Simulation summary

Crystal; Space group; System; Functional; Volumetric strain [%]
V2Sn3Se10; P-3m1; at 4 GPa; r2SCAN+D3(BJ); -8.701
LuScCu2O2Se2; P4mm; at 20 GPa; hybrid DFT (HSE06); -14.48
TeS; P1; at 1.5 GPa; DFT (PBEsol); -5.230
Ge3AsO4F3; R3; under 8 GPa; DFT (r2SCAN); -22.10